At the r2SCAN+rVV10 level, polar orthorhombic (space group No. 29) Hf0.5Zr0.5O2 with La on 6.25% of cation sites, compensating V_O on 1.56% and uncompensated V_O on 3.12% of O sites (unstressed, disorder represented by a single Hf15Zr15La2O61 quasirandom cell) shows an average Bader charge of La of 2.04 e, an average Bader charge of Hf of 2.70 e, an average Bader charge of Zr of 2.56 e and an average Bader charge of O of -1.36 e. According to r2SCAN+rVV10, La- and Ta-codoped o-Hf0.5Zr0.5O2 (Pca2₁), La at 3.12% and Ta at 3.12% of the cation sublattice (unstressed, disorder represented by a single Hf15Zr15LaTaO64 quasirandom cell) has an average Bader charge of La of 2.15 e, an average Bader charge of Hf of 2.73 e, an average Bader charge of Zr of 2.69 e, an average Bader charge of Ta of 3.04 e and an average Bader charge of O of -1.35 e. According to r2SCAN+rVV10, polar orthorhombic (space group No. 29) ZrO2 co-substituted with La (12.5% of cation sites) and Ti (6.25% of cation sites) plus compensating O-site vacancies (3.12% of O sites) (unstressed, disorder represented by a single Zr26La4Ti2O62 quasirandom cell) (remark: the polar phase is strongly distorted) has an average Bader charge of La of 2.15 e, an average Bader charge of Zr of 2.68 e, an average Bader charge of Ti of 2.32 e and an average Bader charge of O of -1.34 e. According to r2SCAN+rVV10, polar orthorhombic (Pca21) Hf0.5Zr0.5O2 with La on 6.25% of the cation sites and compensating vacancies on 1.56% of the O sites (clamped to the polar phase's (001) plane at +1% biaxial strain, in its own lowest orientation, one quasi-random Hf15Zr15La2O63 cell) has an average Bader charge of La of 2.14 e, an average Bader charge of Hf of 2.73 e, an average Bader charge of Zr of 2.68 e and an average Bader charge of O of -1.36 e. At the r2SCAN+rVV10 level, the P21/c monoclinic phase of ZrO2 with La dopants at 6.25% of cation sites and charge-neutralizing O vacancies at 1.56% of sites (in-plane lattice fixed to the polar phase's (111) plane at +2% biaxial strain, most stable orientation of this phase, one Zr30La2O63 special quasirandom structure) shows an average Bader charge of La of 2.13 e, an average Bader charge of Zr of 2.67 e and an average Bader charge of O of -1.34 e. According to r2SCAN+rVV10, La- and Ta-codoped o-Hf0.5Zr0.5O2 (Pca2₁), La at 6.25% and Ta at 6.25% of the cation sublattice ((001) growth plane, 0% biaxial strain, disorder represented by a single quasi-random Hf14Zr14La2Ta2O64 supercell) has an average Bader charge of La of 2.15 e, an average Bader charge of Hf of 2.73 e, an average Bader charge of Zr of 2.69 e, an average Bader charge of Ta of 3.03 e and an average Bader charge of O of -1.35 e. According to r2SCAN+rVV10, t-phase HfO2 (P42/nmc) with 6.25% La (cation-site basis) and 1.56% compensating O vacancies (O-site basis) (in-plane lattice fixed to the polar phase's (001) plane at -2% biaxial strain, most stable orientation of this phase, one Hf30La2O63 special quasirandom structure) (remark: the tetragonal cell is distorted, and is tetragonal only on average) has an average Bader charge of La of 2.15 e, an average Bader charge of Hf of 2.73 e and an average Bader charge of O of -1.37 e. At the r2SCAN+rVV10 level, tetragonal P42/nmc ZrO2 with La substituting 12.5% of the cation sites and F substituting 6.25% of the anion sites (unstressed, disorder represented by a single Zr28La4O60F4 quasirandom cell) (remark: the tetragonal cell is distorted, and is tetragonal only on average) shows an average Bader charge of La of 2.17 e, an average Bader charge of Zr of 2.69 e, an average Bader charge of F of -0.81 e and an average Bader charge of O of -1.35 e. According to r2SCAN+rVV10, Pca2₁ ZrO2 with 3.12% La on cation sites and 1.56% F on anion sites (unstressed, disorder represented by a single Zr31LaO63F quasirandom cell) has an average Bader charge of La of 2.17 e, an average Bader charge of Zr of 2.69 e, an average Bader charge of O of -1.35 e and an average Bader charge of F of -0.81 e. At the r2SCAN+rVV10 level, La-doped polar orthorhombic ZrO2 (Pca2₁) with La on 12.5% of cation sites and charge-compensating vacancies on 3.12% of O sites ((111) growth plane, 0% biaxial strain, disorder represented by a single quasi-random Zr28La4O62 supercell) (remark: the polar phase is strongly distorted) shows an average Bader charge of La of 2.15 e, an average Bader charge of Zr of 2.68 e and an average Bader charge of O of -1.35 e. At the r2SCAN+rVV10 level, tetragonal (P42/nmc) Hf0.5Zr0.5O2 with La on 6.25% of the cation sites, Ce on 3.12% of the cation sites and compensating vacancies on 1.56% of the O sites (stress-free, one quasi-random Zr15Hf14La2CeO63 cell) shows an average Bader charge of La of 2.15 e, an average Bader charge of Hf of 2.73 e, an average Bader charge of Zr of 2.70 e, an average Bader charge of Ce of 2.39 e and an average Bader charge of O of -1.35 e. According to r2SCAN+rVV10, vacancy-compensated antipolar Pbca-Hf0.5Zr0.5O2 (6.25 cation% La, 6.25 cation% Sc, 3.12% of O sites vacant) (unstressed, disorder represented by a single Hf14Zr14La2Sc2O62 quasirandom cell) has an average Bader charge of La of 2.12 e, an average Bader charge of Hf of 2.71 e, an average Bader charge of Zr of 2.68 e, an average Bader charge of Sc of 2.14 e and an average Bader charge of O of -1.36 e. At the r2SCAN+rVV10 level, antipolar orthorhombic (Pbca) Hf0.5Zr0.5O2 with La on 6.25% of the cation sites, Ge on 3.12% of the cation sites and compensating vacancies on 1.56% of the O sites (stress-free, one quasi-random Zr15Hf14La2GeO63 cell) shows an average Bader charge of La of 2.14 e, an average Bader charge of Hf of 2.72 e, an average Bader charge of Zr of 2.69 e, an average Bader charge of Ge of 2.49 e and an average Bader charge of O of -1.35 e. At the r2SCAN+rVV10 level, La- and W-codoped o-HfO2 (Pca2₁), La at 12.5% and W at 6.25% of the cation sublattice (unstressed, disorder represented by a single Hf26La4W2O64 quasirandom cell) shows an average Bader charge of La of 2.15 e, an average Bader charge of Hf of 2.72 e, an average Bader charge of W of 3.11 e and an average Bader charge of O of -1.34 e. At the r2SCAN+rVV10 level, tetragonal (P42/nmc) Hf0.5Zr0.5O2 with La on 12.5% of the cation sites and compensating vacancies on 3.12% of the O sites (clamped to the polar phase's (111) plane at 0% biaxial strain, in its own lowest orientation, one quasi-random Hf14Zr14La4O62 cell) (remark: the tetragonal cell is distorted, and is tetragonal only on average) shows an average Bader charge of La of 2.15 e, an average Bader charge of Hf of 2.73 e, an average Bader charge of Zr of 2.69 e and an average Bader charge of O of -1.36 e. At the r2SCAN+rVV10 level, La-doped polar orthorhombic Hf0.5Zr0.5O2 (Pca2₁) with La on 12.5% of cation sites and charge-compensating vacancies on 3.12% of O sites (unstressed, disorder represented by a single Hf14Zr14La4O62 quasirandom cell) shows an average Bader charge of La of 2.15 e, an average Bader charge of Hf of 2.72 e, an average Bader charge of Zr of 2.67 e and an average Bader charge of O of -1.36 e. According to r2SCAN+rVV10, La-doped polar orthorhombic HfO2 (Pca2₁) with La on 6.25% of cation sites and charge-compensating vacancies on 1.56% of O sites (unstressed, disorder represented by a single Hf30La2O63 quasirandom cell) has an average Bader charge of La of 2.14 e, an average Bader charge of Hf of 2.73 e and an average Bader charge of O of -1.36 e. According to r2SCAN+rVV10, t-phase HfO2 (P42/nmc) with 12.5% La (cation-site basis) and 3.12% compensating O vacancies (O-site basis) (in-plane lattice fixed to the polar phase's (111) plane at 0% biaxial strain, most stable orientation of this phase, one Hf28La4O62 special quasirandom structure) (remark: the tetragonal cell is distorted, and is tetragonal only on average; nearer to cubic than to tetragonal) has an average Bader charge of La of 2.15 e, an average Bader charge of Hf of 2.73 e and an average Bader charge of O of -1.37 e. According to r2SCAN+rVV10, La-doped wurtzite AlN with La on 25% of cation sites, filling adjacent (0001) planes one after another (Al36La12N48 supercell, zero stress) has an average Bader charge of La of 1.61 e, an average Bader charge of Al of 2.48 e and an average Bader charge of N of -2.27 e. According to r2SCAN+rVV10, La- and Nb-codoped o-HfO2 (Pca2₁), La at 3.12% and Nb at 3.12% of the cation sublattice (unstressed, disorder represented by a single Hf30LaNbO64 quasirandom cell) has an average Bader charge of La of 2.15 e, an average Bader charge of Hf of 2.73 e, an average Bader charge of Nb of 2.88 e and an average Bader charge of O of -1.36 e. According to r2SCAN+rVV10, La- and Ta-codoped o-HfO2 (Pca2₁), La at 6.25% and Ta at 6.25% of the cation sublattice ((001) growth plane, +2% biaxial strain, disorder represented by a single quasi-random Hf28La2Ta2O64 supercell) has an average Bader charge of La of 2.16 e, an average Bader charge of Hf of 2.73 e, an average Bader charge of Ta of 3.03 e and an average Bader charge of O of -1.36 e.